Simulation summary

| formula | space group | method | result |
|---|---|---|---|
| Mg2AgInS4 | I-42m | HSE06 hybrid DFT | theoretical direct gap E_g,dir 2.843 eV |
| PtCd3 | Pmmm | HSE06 hybrid DFT | cell volume per atom 19.0 A^3/atom |
| YCuBC | P4/nmm | HSE06 hybrid DFT | bulk modulus 135 GPa |
| Lu2PtAg | P4/mmm | SCAN | heat of formation -0.96 eV per atom |